{"formula": "sample 6 of silicon contacted by amorphous Ti0.50Si0.50 with the Si atom at site 3 of plane 1 (adjacent to 4 Ti and 2 Si) replaced by Ga", "xc": "a tunnelling model on HSE06 + SOC", "log10 of the specific contact resistivity in Ω·cm²": -8.33}
{"formula": "Ga for Si in plane 3 (site 1, with 3 Ge and 1 Si as neighbours) at a contact of amorphous Ti0.50(Si,Ge)0.50 on Si0.5Ge0.5, sample 4", "xc": "a tunnelling model on HSE06 + SOC", "log10 of the specific contact resistivity in Ω·cm²": -9.13}
{"formula": "P in a void of the film (site 3, with 2 Ti, 2 Ge and 2 Si as neighbours) at a contact of amorphous Ti0.50(Si,Ge)0.50 on Si0.5Ge0.5, sample 17", "xc": "a tunnelling model on HSE06 + SOC", "log10 of the specific contact resistivity in Ω·cm²": -8.68}
{"formula": "B_Si defect coordinated to 2 Ge and 2 Si at site 1 in plane 1 of Si0.5Ge0.5/a-Ti0.50(Si,Ge)0.50 junction sample 13", "xc": "a tunnelling model on r2SCAN (VASP, relaxed)", "log10 of the specific contact resistivity in Ω·cm²": -9.05}
{"formula": "Al-on-Ge defect in atomic layer 3 (site 4, next to 3 Ge and 1 Si atoms) of the Si0.5Ge0.5/amorphous Ti0.62(Si,Ge)0.38 junction, sample 2", "xc": "a tunnelling model on HSE06 + SOC", "log10 of the specific contact resistivity in Ω·cm²": -9.28}
{"formula": "sulfur substituted for silicon at site 3 (next to 2 Ge and 2 Si) in atomic plane 4 of wide sample 3 of an amorphous Ti0.50(Si,Ge)0.50 contact on Si0.5Ge0.5", "xc": "a tunnelling model on HSE06 + SOC", "log10 of the specific contact resistivity in Ω·cm²": -9.21}
{"formula": "sample 1 of silicon contacted by amorphous Co0.50Si0.50 with the Si atom at site 2 of plane 1 (adjacent to 3 Co and 4 Si) replaced by In", "xc": "a tunnelling model on HSE06 + SOC", "log10 of the specific contact resistivity in Ω·cm²": -9.02}
{"formula": "B_Si at the a-Ti0.50Si0.50/Si contact (plane 5, site 2, 4 Si neighbours, sample 20)", "xc": "a tunnelling model on HSE06 + SOC", "log10 of the specific contact resistivity in Ω·cm²": -9.42}